First-principles data

an adlayer of atomic O on Mo/N-terminated β-Mo2N(001), 1.08 nm² cell by rev-vdW-DF2 (remark: not checked against measurements; the surface itself rearranges) -> mean energy of formation per adsorbate from O₂(g) at 13.0 per nm² -2.89 eV
loss of one F atom from adsorbed POF₃ to the Ir(111) surface, leaving PF₂O* and F* by RPBE//rev-vdW-DF2 (remark: the reactant is unbound in this method, so this means little) -> forward barrier Ea,fwd, referenced to the adsorbed reactant 0.39 eV
isolated Co⁰–Cd⁰ atom pair, lowest state found, E(AB) − E(A) − E(B) by scalar-relativistic ωB97M-V (remark: not checked against measurements) -> interaction potential at an internuclear distance of 1.3 Å 40.99 eV, interaction potential at an internuclear distance of 1.4 Å 27.26 eV, interaction potential at an internuclear distance of 1.5 Å 17.96 eV, interaction potential at an internuclear distance of 1.6 Å 11.73 eV, interaction potential at an internuclear distance of 1.8 Å 4.943 eV, interaction potential at an internuclear distance of 2 Å 1.919 eV
monoclinic hafnia, Mo dopant on a Hf site, charge 0, spin 1, about C1 symmetry, nucleus: Hf with 7 O at 2.04 to 2.24 Å, 3.41 Å from the atom with the most spin by HSE06 hybrid DFT (remark: hardly checked against measurements for such a metal; the isotropic part lacks core polarization) -> ¹⁷⁷Hf isotropic hyperfine parameter a_iso 5.06 MHz, ¹⁷⁷Hf anisotropic hyperfine parameter b (A∥ = a + 2b) 0.26 MHz
(100)-oriented Si slab with a 2×1 reconstruction and every dimer atom singly terminated by Cl, one impact of a neutral 50 eV Ar atom, incident along the normal, aimed at a point 0.1 Å from the highest atom, which is Cl, on a line that passes 0.10 Å from Cl 1.9 Å above the top and 0.67 Å from Si at the top, slab at 0 K, depths below the host's highest atom, negative above it by r2SCAN molecular dynamics (remark: one trajectory, not a mean) -> projectile KE after 0.8 fs 50.01 eV, projectile KE after 5 fs 49.94 eV, projectile KE after 9.2 fs 48.92 eV, projectile KE after 13.5 fs 41.90 eV, projectile KE after 18.8 fs 12.78 eV, projectile KE after 20.1 fs 6.60 eV
CaTiO₃ perovskite, (001) film at +2% biaxial strain, space group Pmn21 by r2SCAN+rVV10 (remark: not checked against measurements) -> deformation energy vs. the unstressed lattice 42.0 meV per formula unit, average in-plane normal stress (positive in tension) 5.2 GPa
gaseous BH(NHMe)2, name: bis(methylamino)borane by ωB97M-V//ωB97X-D3(BJ) -> IP_vert 8.50 eV
reaction Ru(C2H5)Cp(CO)2(g) + 8 O2(g) → Ru(s) + 9 CO2(g) + 5 H2(g) by rev-vdW-DF2 (remark: this method missed its lab check, putting depositions too far uphill) -> reaction energy (electronic) -32.15 eV, ΔG_rxn (200 °C, each gas at 1 bar) -35.33 eV, ΔG_rxn (300 °C, each gas at 1 bar) -35.85 eV, ΔG_rxn (400 °C, each gas at 1 bar) -36.39 eV
amorphous InGaZnO₄ (a-InGaZnO₄), O atom (bonded to 1 In and 2 Ga; 3.26 Å from the defect) at interstitial H (charge +1; as a hydroxyl; nearest metals Ga at 2.5 Å, In at 2.6 Å, In at 2.8 Å, Zn at 2.8 Å and Ga at 2.8 Å) by LAK on r2SCAN geometries (remark: such values missed their lab check; a learned potential made the glass) -> nuclear quadrupole coupling constant C_Q of ¹⁷O -3.45 MHz
Langmuir–Hinshelwood reaction of Ta(CH₃)₂* with H* yielding Ta(CH₃)* and CH₄* on N-terminated epsilon-TaN(101̄1) by r2SCAN+rVV10//rev-vdW-DF2 (remark: the same calculation in rev-vdW-DF2 missed its lab check; the saddle is only one stage's, and another may be higher; DFT didn't follow the whole path) -> transition-state energy relative to the separately adsorbed reactants 1.99 eV
Lu-doped wurtzite AlN with Lu on 8.33% of cation sites, Al₄₄Lu₄N₄₈ SQS (one configuration), (0001) film strained biaxially by -2%, homogeneous +P to -P or reverse switching through the layered hexagonal structure by DFT-LDA (remark: not checked against measurements) -> polarisation switching barrier 540.4 meV per formula unit, energy difference between the reversed and initial states at fixed dopant positions 0.2 meV per formula unit, ferroelectric polarization Ps along c, half of the total reversal 2P_s 139.9 μC/cm2
the gas-phase reaction NbO(NMe2)3 → NbO(NMe2)2 + NMe2 by a collision-limit estimate on r2SCAN-D4//PBE0-D3(BJ) (remark: not checked against measurements) -> log10 of an upper bound on the high-pressure rate constant in s⁻¹ at 200 °C -16.2, log10 of an upper bound on the high-pressure rate constant in s⁻¹ at 300 °C -9.9, log10 of an upper bound on the high-pressure rate constant in s⁻¹ at 400 °C -5.5
isolated Co⁰–As⁰ atom pair, lowest state found, E(AB) − E(A) − E(B) by scalar-relativistic r2SCAN (remark: not checked against measurements) -> interaction potential at an internuclear distance of 0.6 Å 780.0 eV, interaction potential at an internuclear distance of 0.7 Å 458.5 eV, interaction potential at an internuclear distance of 0.8 Å 273.2 eV
orthorhombic zirconium diarsenide [Pnma, No. 62], relaxed using the r2SCAN functional, b the shortest axis and c the longest by LAK -> G/A (ballistic) across (001) 0.0594 ×10¹⁵ S/m², G/A (ballistic) across (100) 0.134 ×10¹⁵ S/m², G/A (ballistic) across (010) 0.104 ×10¹⁵ S/m², G/A (ballistic) across (110) 0.117 ×10¹⁵ S/m², G/A (ballistic) across (101) 0.116 ×10¹⁵ S/m², G/A (ballistic) across (011) 0.101 ×10¹⁵ S/m²
solution equilibrium [MoO₄]^2- + H₃PO₄ <=> [MoO₂(PO₄)(OH)(H₂O)]^2- with water as the solvent, ligand, in any protonation state: phosphate by ωB97M-V/SMD//B3LYP-D4 with 12 explicit outer waters (remark: not checked against measurements, and ωB97M-V/SMD's mean absolute error on binding constants is 1.8 log units) -> log K at 25 °C 1.0, standard molar Gibbs energy of reaction at 25 °C -5.7 kJ/mol
gas-phase dissociative electron attachment e⁻ + Cu(acac)(CNMe) → Cu(acac) + CNMe⁻ (as loosely held pieces), CNMe: methyl isocyanide, acac: acetylacetonato by B2GP-PLYP-D3(BJ)//ωB97X-D3(BJ) (remark: not checked against measurements) -> thermochemical onset at 0 K 2.10 eV